{"compound": "CeZn2Al2", "space_group": "I4/mmm", "system": "(100) surface, 6.2 Å film", "method": "r²SCAN", "remark": "doubtful: the cell isn't fully relaxed", "net moment [μB/atom]": 0.35}
{"compound": "AgHf", "system": "slab model of the (001) surface, ~13 Å thick, outermost Hf replaced by Ti", "method": "PBEsol+SOC", "net moment [μB/atom]": 0.33}
{"compound": "PdCo6Fe", "space_group": "P3m1, trigonal", "system": "(11-20) face, 5.0 Å thick film", "method": "r²SCAN", "net moment [μB/atom]": 1.84}
{"compound": "Mn2PbBr6", "space_group": "C2/m, monoclinic", "method": "r2SCAN+rVV10", "net moment [μB/atom]": 1.11}
{"compound": "Fe3Ir", "space_group": "R-3m", "system": "(0001) surface, 4.3 Å film", "method": "DFT-LDA", "net moment [μB/atom]": 2.17}
{"compound": "Co5NiGa6", "space_group": "Cmmm", "system": "(010) surface, 12.0 Å film", "method": "HSE", "net moment [μB/atom]": 0.62}
{"compound": "Zn2NiPd3", "space_group": "Cmmm, orthorhombic", "system": "(0 1 0) face, 19.0 Å thick film", "method": "HSE", "net moment [μB/atom]": 0.18}
{"compound": "IrCrVSi", "space_group": "F-43m, cubic", "system": "(1 1 0) face, 8.2 Å thick film", "method": "GGA-PBEsol", "net moment [μB/atom]": 0.24}
{"compound": "MnV10", "space_group": "C2/m, monoclinic", "system": "(0 0 1) face, 4.9 Å thick film", "method": "GGA-PBEsol", "net moment [μB/atom]": 0.33}
{"compound": "CrFe2Pd8", "space_group": "C2/m", "method": "r²SCAN", "remark": "not the ground state", "net moment [μB/atom]": 1.12}
{"compound": "ScHfCuGa", "space_group": "F-43m", "system": "(110) surface, 9.2 Å film", "method": "GGA-PBEsol", "net moment [μB/atom]": 0.00}
{"compound": "NiCo2Fe2", "space_group": "I4mm, tetragonal", "system": "(1 0 0) face, 4.9 Å thick film", "method": "HSEsol", "remark": "doubtful: the run may have ended in a false, metastable or unconverged electronic or spin state", "net moment [μB/atom]": 2.25}
{"compound": "MnPdTe2", "space_group": "R3m", "system": "sheet, 1 layer", "method": "HSE", "net moment [μB/atom]": 1.00}
{"compound": "Pt4VS3Se7", "space_group": "Cm, monoclinic", "method": "rVV10", "net moment [μB/atom]": 0.09}
{"compound": "CoNi", "space_group": "P-6m2", "system": "(11-20) surface, 4.9 Å film", "method": "DFT-LDA", "net moment [μB/atom]": 1.22}
{"compound": "MgTiCuIn", "system": "(110) film, about 11 Å thick, with Sn for the outermost In", "method": "HSEsol", "net moment [μB/atom]": 0.32}
{"compound": "silver iron oxide", "system": "slab model of the (001) surface, thickness: approx. 10 Å, indexing: ordered cell, substitution: Na for outermost Ag", "method": "HISS", "remark": "doubtful: the run may have ended in a false, metastable or unconverged electronic or spin state", "net moment [μB/atom]": 0.50}
{"compound": "AgV2O6", "space_group": "P-1, triclinic", "system": "(1 0 0) face, 13.8 Å thick film", "method": "GGA-PBEsol", "net moment [μB/atom]": 0.08}
{"compound": "TiScLa2O6", "space_group": "P2_1/c, monoclinic", "system": "(0 1 0) face, 5.7 Å thick film", "method": "r2SCAN+D3(BJ)-ATM", "net moment [μB/atom]": 0.10}
{"compound": "CoPt8", "space_group": "I4/mmm", "system": "(100) surface, 4.1 Å film", "method": "vdW-DF2", "net moment [μB/atom]": 0.60}
{"compound": "Zn2Cr3O8", "space_group": "C2/m", "system": "(100) surface, 4.7 Å film", "method": "r²SCAN", "net moment [μB/atom]": 0.46}
{"compound": "CoIr2Ru", "space_group": "I4/mmm, tetragonal", "system": "(1 0 0) face, 5.6 Å thick film", "method": "HSE", "net moment [μB/atom]": 1.00}
{"compound": "Ti3MoS4Se2Te2", "space_group": "Cm", "method": "HSE06+D3(BJ)", "net moment [μB/atom]": 0.17}
{"compound": "AlIrFeNb", "space_group": "F-43m, cubic", "system": "(1 1 0) face, 4.3 Å thick film", "method": "optPBE-vdW", "net moment [μB/atom]": 0.25}
{"compound": "Ni5Pt3", "space_group": "P4/mmm, tetragonal", "method": "r²SCAN", "net moment [μB/atom]": 0.61}
{"compound": "CrLiCs2Br6", "space_group": "P-3m1, trigonal", "system": "(10-10) face, 6.4 Å thick film", "method": "r²SCAN", "net moment [μB/atom]": 0.30}
{"compound": "CuIrTi4", "system": "slab model of the (110) surface, ~8 Å thick, outermost Cu replaced by Au", "method": "BEEF-vdW", "net moment [μB/atom]": 0.20}
{"compound": "BaMnFeP2", "system": "(100) film, about 8 Å thick, with V for the outermost Mn", "method": "HSE", "net moment [μB/atom]": 1.10}
{"compound": "Zn2Co5Mn", "space_group": "I4/mmm, tetragonal", "system": "(1 0 0) face, 10.0 Å thick film", "method": "GGA-PBEsol", "net moment [μB/atom]": 1.19}
{"compound": "Rh2Co3Ni", "space_group": "P3m1", "system": "(11-20) surface, 5.1 Å film", "method": "r²SCAN", "net moment [μB/atom]": 1.48}
{"compound": "Mn2Fe4GeGa", "space_group": "Amm2, orthorhombic", "method": "r²SCAN", "net moment [μB/atom]": 1.82}
{"compound": "ZnPt2Rh", "space_group": "I4/mmm, tetragonal", "system": "(1 0 0) face, 5.8 Å thick film", "method": "r²SCAN", "net moment [μB/atom]": 0.02}